Within PBE0@PBE, neutral V_O (site 2 of 4) in ZrO2 (zirconium dioxide) (C2/m, monoclinic) (cell size N_atoms = 36) is found to have a theoretical widest gap near the Fermi level of 4.153 eV and a theoretical gap between filled and empty levels of 2.739 eV. In experiments on undoped ZrO2 (phase not stated), the band gap is 5.8 eV (indirect).
Within rev-vdW-DF2, a (010)-oriented InGa2N3 surface (Imm2, orthorhombic) (5.0 Å slab) is found to have an electron affinity of 5.08 eV.